{"compound": "wurtzite aluminum nitride", "system": "Hf-Sc pair (Hf_Al–Sc_Al), energetically preferred configuration in each charge state", "method": "HSE06", "remark": "not checked against measurements", "V_rel (q = -1, E_F = VBM) [Å³]": 17.0, "trace of the relaxation volume tensor for q = -1, E_F at the CBM [Å³]": 10.0, "strain derivative of the defect formation energy, dE_f/dε, for biaxial tension in the (001) plane, q = -1, E_F at the VBM [meV/%]": -587, "strain derivative of the defect formation energy for uniaxial stress along [100] (tensile strain positive), charge state -1, E_F at the VBM, minimum over defect orientations [meV/%]": -211, "maximum strain derivative of the defect formation energy over orientations, uniaxial tension along [100], charge state -1, Fermi level at the VBM [meV/%]": -207}
{"compound": "elementary step N2H4(ad) → NH2NH(ad) + H(ad) on acac-modified Ru(10-15) (ligand density 1.8 nm⁻²)", "system": "1.69 nm² cell, acac: acetylacetonate", "method": "harmonic transition-state theory on optB88-vdW//rev-vdW-DF2", "remark": "the same calculation in rev-vdW-DF2 missed its lab check on clean surfaces' barriers; any barrier to entering the layer is left out", "log10 of the reactive uptake coefficient at 300 °C, excluding site blocking by the layer": 0.0}
{"compound": "freestanding (101)-oriented Hf0.5Zr0.5O2 thin film 8 cation layers thick, cut from the ferroelectric orthorhombic Pca2_1 phase", "system": "c as the polar axis, Hf and Zr alternating plane by plane, 1 O removed from each face of the 37 Å² slab cell with 2 Cl added for each one", "method": "r2SCAN+rVV10", "remark": "not checked against measurements; it may have no barrier to the lower form; only metastable", "average cation Bader charge in cation layer 1 (counted from the positive polar surface) [e]": 2.58, "average cation Bader charge in cation layer 2 (counted from the positive polar surface) [e]": 2.64, "average cation Bader charge in cation layer 3 (counted from the positive polar surface) [e]": 2.67, "average cation Bader charge in cation layer 4 (counted from the positive polar surface) [e]": 2.67, "average cation Bader charge in cation layer 5 (counted from the positive polar surface) [e]": 2.67, "average cation Bader charge in cation layer 6 (counted from the positive polar surface) [e]": 2.68}
{"compound": "zinc-blende boron phosphide", "space_group": "F-43m", "system": "substitutional Ir on the B site (Ir_B)", "method": "r2SCAN", "Ir–P nearest-neighbour bond length for charge 0 [angstrom]": 2.14, "Ir off-site displacement, q = 0 [angstrom]": 0.26, "Ir–P nearest-neighbour bond length for charge -1 [angstrom]": 2.16, "Ir off-site displacement, q = -1 [angstrom]": 0.27}
{"compound": "hydroxylated monoclinic HfO2(001), with 7.6 bridging OH per nm²", "system": "Sn atom (in C8H25N4Sn; bonded to 4 N, and to 2 O of the surface) of reacted Sn(NMe2)4 (turned into C8H25N4Sn (with H from the slab, on Hf and O)), coverage 0.95 per nm²", "method": "PBEsol ΔSCF on r2SCAN+rVV10 geometries", "remark": "not checked against measurements; other products may be lower", "Sn 3d5/2 BE shift referenced to Sn bonded to 4 N in the free tetrakis(dimethylamino)tin molecule [eV]": 0.03}
{"compound": "aluminum trifluoride", "system": "F primary knock-on atom (PKA), α-AlF3, CN 2 (Al), 176-atom box at 0 K, [-0.58 -0.37 0.94 1] recoil 82° from the nearest neighbour bond, impact parameter 0.9 Å on the F atom 2.8 Å away along the path", "method": "r2SCAN molecular dynamics", "remark": "not checked against measurements", "threshold displacement energy for any permanent damage [eV]": 18.0, "threshold displacement energy for Frenkel pair formation (not necessarily involving the struck atom) [eV]": 18.0}
{"compound": "rhodium thermal ALD on Rh(100), metal precursor [RhCl(CO)2]2, co-reactant HCOOH", "system": "doses: 10 Pa for 2 s then 100 Pa for 10 s, with 5 s purges", "method": "a mean-field microkinetic model on rev-vdW-DF2 (worse than guessing on published processes)", "remark": "this model missed its lab check; the model has no sink for the precursor's carbon, so any that stays limits growth; self-limited growth", "net growth per cycle (GPC) of Rh at 100 °C [atoms/nm²]": 4.3}
{"compound": "the aqueous cleavage of the Si-N bond of Si(NHSiH3)(NH2)2-NHSiH3 (a cluster model of silicon nitride) by two HF", "system": "3 further explicit waters, etchant at 1 mol/L, its parts already together, associative path", "method": "ωB97M-V/SMD//B3LYP-D4", "remark": "this method missed its lab check", "relative Gibbs energy of the post-reaction complex (25 °C, separated reactants as zero) [kJ/mol]": -127.9}
{"compound": "O on Se's site beside O on Se's site in the same plane in free-standing monolayer 2H-MoSe2", "method": "HSE06", "remark": "such sites, shapes and spins missed their lab check", "total magnetic moment (spin only) in charge state +1 [μ_B]": 1, "total magnetic moment (spin only) in charge state 0 [μ_B]": 0.0}
{"compound": "an O vacancy near the interface of orthorhombic HfO2(100) on amorphous Al2O3", "system": "5.9 Å into the orthorhombic HfO2 from interface 1, at a site bonded to 3 Hf, Fermi level at the VBM of orthorhombic HfO2, against O2 molecules", "method": "r2SCAN", "remark": "one site in one model; the defect moves or rebonds away from this site; not checked against measurements", "formation energy, charge state +2 [eV]": -1.06}
{"compound": "initially bare TiN(100), with N replaced by 3 F at 1.4 per nm²", "system": "recoil ejection of TiF from the surface, outward-normal kick to the whole TiF group, 4 Ti-N and 1 Ti-F bonds to the surface, Ti 1.79 Å below the highest atom, 0.71 nm² cell, 0 K", "method": "r2SCAN", "pre-recoil average Bader net charge of the nitrogen atoms bonded to it [e]": -1.71}
{"compound": "amorphous AlOF", "system": "ligand transfer F* + SiCl3(CH3) → Cl* + SiFCl2(CH3), which hands Cl to a top Al atom (originally bonded to 4 F and 2 O), lateral cell area of 1.39 nm²", "method": "r2SCAN+rVV10", "remark": "not checked against measurements; one site of one small amorphous model; the starting site has a lower form", "E_ads before reaction (negative = bound) [eV]": -0.68, "reaction energy ΔE = E(separated products) − E(separated reactants) [eV]": -0.19, "energy of reaction from the isolated reactants to the adsorbed products, without desorption [eV]": -1.03, "ΔE_des of the gaseous product [eV]": 0.84}
{"compound": "interstitial Mn in amorphous HfO2", "system": "in charge state +3, E_F = (E_VBM + E_CBM)/2, averaged over the most favourable site per cell", "method": "r2SCAN+rVV10 on r2SCAN geometries", "remark": "not checked against measurements; a learned potential made the glass; the glass settled further in some cells", "solution energy relative to bulk Mn [eV]": -0.34, "E_sol (ref. free Mn atom) [eV]": -3.80}
{"compound": "amorphous mixed oxide of indium, gallium and zinc in the atomic proportions 1:2:1", "system": "O atom (neighbours Ga at 1.89 Å (which has 4 O), Ga at 1.92 Å (3 O), Ga at 1.98 Å (5 O); 2.08 Å from the defect) at an O vacancy with one H 2.4 Å away (charge -1; as H on metal; the missing O was bonded to 3 Ga; the metals nearest to the vacant site are Ga at 1.4 Å, Zn at 2.0 Å, Ga at 2.3 Å, Zn at 3.0 Å and Ga at 3.2 Å)", "method": "HSE06 on r2SCAN geometries", "remark": "such values missed their lab check; a learned potential made the glass; metals trap two of the electrons, and in HSE06 such forms are almost never as stable as charge +1", "nuclear quadrupole coupling constant C_Q of ¹⁷O [MHz]": 5.54, "quadrupolar asymmetry parameter η_Q": 0.50}
{"compound": "tetragonal PbTiO3", "space_group": "P4mm", "system": "Mo on Pb's site", "method": "HSE06", "remark": "a further charge may be stable", "most positive stable charge state [e]": 4}
{"compound": "amorphous Ga2O3", "system": "Ga atom (neighbours O at 1.85, 1.89 and 1.95 Å; H at 1.67 Å; nearest metal Ga at 2.95 Å; 1.52 Å from the defect) at an O vacancy holding one H (charge 0; as H on metal; the missing O was bonded to 3 Ga; nearest metals Ga at 1.5 Å, Ga at 1.7 Å, Ga at 2.7 Å, Ga at 2.8 Å and Ga at 3.4 Å)", "method": "HSE06 on r2SCAN geometries", "remark": "not checked against measurements; a learned potential made the glass; this method's Ga and In couplings were 30 to 70% too small in two measured radicals; the isotropic part lacks core polarization; this form is never the stable one in HSE06", "⁶⁹Ga isotropic HFC constant [MHz]": 24.8, "smallest-magnitude principal component of the ⁶⁹Ga HFC tensor [MHz]": 2.3, "principal value of A(⁶⁹Ga) with the second-largest magnitude [MHz]": -3.4, "largest-magnitude ⁶⁹Ga A-tensor principal component [MHz]": 75.6}
{"compound": "C", "space_group": "Fd-3m", "system": "As on C's site next to a vacancy of C, net spin 1 μB at charge 0 and 0 μB at charge -1", "method": "r2SCAN", "offset ΔQ of the potential energy curve minima for charge states 0 and -1 [amu^½ Å]": 0.19, "max. atomic displacement, 0/-1 [angstrom]": 0.02}
{"compound": "3C-silicon carbide", "system": "substitutional F on the C site (F_C), spin magnetic moments of 1 and 0 μB in charge states +2 and +1, respectively", "method": "HSE06", "remark": "one vibration describes it poorly; from an extrapolated curve; such barriers missed their lab check, and real ones can be far lower", "E_b,p (classical, CC diagram, q = +1 before capture) [eV]": 0.01}
{"compound": "amorphous mixed oxide of indium, gallium and zinc in the atomic proportions 4:1:1", "system": "O atom (bonded to 3 In and 1 Ga; 3.65 Å from the defect) at interstitial H (charge -1; as a hydroxyl; nearest metals Zn at 2.4 Å, In at 2.5 Å, Zn at 2.7 Å, In at 2.8 Å and In at 3.0 Å)", "method": "r2SCAN", "remark": "not checked against measurements; a learned potential made the glass; it may ionize in a larger cell; metals trap two of the electrons, and in HSE06 such forms are almost never as stable as charge +1; without the cell's charged background, about 0.2 eV higher per unit of positive charge; with the core hole its sign may differ", "initial-state O 1s core-level shift (CLS) from the mean O binding energy in the defect-free film [eV]": 0.28, "O 1s BE shift (initial state only, same atom, defective minus pristine) [eV]": -0.05}
{"compound": "iridium", "space_group": "Fm-3m", "system": "defect pair of ruthenium and off-center oxygen, each replacing one iridium atom,, separated by 4.56 Å, their lattice sites by 3.85 Å, no host atom adjacent to both, 3 Ir around O, 108-site supercell", "method": "r2SCAN", "remark": "this method missed its lab check on indium's pairs in Cu and Ag; may include binding to the vacancy beside O", "binding energy E_b (positive values indicate an attractive interaction) [eV]": -0.032}
{"compound": "amorphous mixed oxide of indium, gallium and zinc in the atomic proportions 3:2:1", "system": "O atom (bonded to 2 In and 1 Ga at 1.82 to 2.19 Å), pristine structure from quench run 7", "method": "r2SCAN", "remark": "such values missed their lab check; a learned potential made the glass", "nuclear quadrupole coupling constant C_Q of ¹⁷O [MHz]": 3.68, "quadrupolar asymmetry parameter η_Q": 0.48}
{"compound": "zinc-blende GaP", "space_group": "F-43m", "system": "interstitial H, net spin 1 μB at charge 0 and 0 μB at charge -1, in a metastable form at charge 0", "method": "DD-r2SCAN", "remark": "one charge is never the lowest (negative U); from an extrapolated curve; such barriers missed their lab check, and real ones can be far lower", "E_b,p (classical, CC diagram, q = -1 before capture) [eV]": 0.11}
{"compound": "hexagonal lanthanum(III) oxide", "system": "substitutional C on the La site (C_La), total magnetic moment 1 μB for q = 0 and 0 μB for q = -1, metastable configuration at q = 0", "method": "HSE06", "remark": "it has rearranged away from the named sites; one charge is never the lowest (negative U); one vibration describes it poorly; such values missed their lab check", "HR factor, q = 0, starting at the q = -1 geometry": 56, "effective mode energy in charge state 0, one-dimensional 0/-1 configuration coordinate [meV]": 31, "HR factor, q = -1, starting at the q = 0 geometry": 42, "effective mode energy in charge state -1, one-dimensional 0/-1 configuration coordinate [meV]": 44}
{"compound": "the reaction CH3CH2I* → C2H5* + I* on Mo(110) precovered with 10.7 O per nm²", "system": "1.12 nm² cell", "method": "rev-vdW-DF2", "remark": "not checked against measurements; the layer has a lower arrangement that the search missed", "reaction energy with each species adsorbed separately [eV]": -1.36}
{"compound": "N diffusion into the Al/Ir-terminated IrAl(110) surface", "system": "5.9 at./nm² of adsorbed N (3 per simulation cell), surface-to-subsurface migration of the weakest-bound atom between its most stable sites, final depth up to 2.15 Å, others as surface spectators", "method": "BEEF-vdW on rescaled rev-vdW-DF2 geometries", "remark": "not checked against measurements; the layer reconstructs the surface, and other reconstructions may be lower; metastable, as a structure with two adatoms bonded lies lower; a lower route may have been missed; the saddle leads to a state with another adatom moved", "overall energy barrier without zero-point correction [eV]": 1.82}
{"compound": "zirconium diboride", "space_group": "P6/mmm", "system": "Nb solute, chemical potentials bounded by the elemental phases or spontaneous vacancy formation, competing compounds not considered", "method": "PBEsol on r2SCAN geometries", "remark": "the same calculation in r2SCAN missed its lab check; may not be converged with the cell's size; this route is in doubt", "equilibrium E_a for Zr-vacancy-assisted diffusion from the ground-state site, Zr-rich [eV]": 12.26, "B-rich equilibrium activation enthalpy of diffusion via V_Zr, with its most stable site as the zero of energy [eV]": 9.02}
{"compound": "amorphous InGaZnO4", "system": "O atom (bonded to 1 In, 1 Ga and 1 Zn; 2.73 Å from the defect) at an O vacancy holding one H (charge -1; as H on metal; the missing O was bonded to 1 In, 2 Ga and 1 Zn; nearest metals Ga at 1.5 Å, Zn at 1.7 Å, In at 2.4 Å, Ga at 2.5 Å and Ga at 2.9 Å)", "method": "HSE06 on r2SCAN geometries", "remark": "such values missed their lab check; a learned potential made the glass; it may ionize in a larger cell; metals trap two of the electrons, and in HSE06 such forms are almost never as stable as charge +1", "nuclear quadrupole coupling constant C_Q of ¹⁷O [MHz]": 5.47}
{"compound": "H interstitial in an amorphous Sn-Zn mixed oxide (Sn:Zn = 1:1 by moles of metal)", "system": "model 1 (155 atoms/cell)", "method": "HISS + transition-state theory with r2SCAN prefactors", "remark": "a learned potential made the glass; the activation energy is too high, to judge by measurements on In-Ga-Zn oxides", "E_a(D) of the defect (q = +1, 100–400 °C) [eV]": 1.51, "base-10 logarithm of the diffusivity prefactor D_0 in cm²/s in the +1 charge state, 100–400 °C": -0.9}
{"compound": "α-cristobalite SiO2(101) with 4.9 single silanols per nm²", "system": "gain peak (mostly the O-H stretch of hydrogen-bonded OH bonded to Si) in the infrared difference spectrum (after less before, reacting groups only, field normal to the surface, 20 cm-1 line width) of the step O-HfCl(OH)2* + H2O → O-Hf(OH)3* + HCl (earlier: HfCl4 binds at O-H and loses Cl as HCl, then H2O replaces the grafted group's Cl with OH, releasing HCl (twice)), 1.6 nm² cell", "method": "r2SCAN+rVV10", "remark": "such values missed their lab check in r2SCAN+rVV10; the product may have lower forms", "wave number (harmonic) [cm-1]": 3333}
{"compound": "a free-standing (101) film of 6 cation layers cut from anatase (I41/amd) TiO2", "system": "2×1 cell, bare, doped with 1 La for Ti and 1 F for O per 39 Å² cell, dopants in the middle layers", "method": "r2SCAN+rVV10", "remark": "not checked against measurements", "layer-resolved mean bond-vector change on doping, cation layer 1 from either surface, face-averaged [angstrom]": 0.04, "layer-resolved mean bond-vector change on doping, cation layer 2 from either surface, face-averaged [angstrom]": 0.10, "layer-resolved mean bond-vector change on doping, cation layer 3 from either surface, face-averaged [angstrom]": 0.23}
{"compound": "polar orthorhombic Hf0.5Zr0.5O2 (space group 29) with cation-site Ga at 12.5% and compensating O vacancies on 3.12% of the O sublattice", "system": "epitaxially strained to the (111) plane of the polar phase at 0% biaxial strain, in its own lowest-energy orientation, single Hf14Zr14Ga4O62 SQS", "method": "LDA", "remark": "not checked against measurements", "relative energy with respect to the ferroelectric Pca2_1 film [meV per formula unit]": -1.9}
{"compound": "sapphire (aluminium oxide)", "system": "Y-Zn pair (Y_Al–Zn_Al), charge +1, spin 1, about C1 symmetry, nucleus: O with 3 Al at 1.89 to 1.96 Å, 2.79 Å from the atom with the most spin", "method": "PBEsol on HSE06 geometries", "isotropic ¹⁷O hyperfine constant A_iso [MHz]": -15.1, "¹⁷O anisotropic hfi parameter (A∥ − a)/2 [MHz]": -41.2, "¹⁷O quadrupolar coupling constant C_Q [MHz]": -7.31, "spin density integrated over the atom's Voronoi cell [electrons]": 0.527}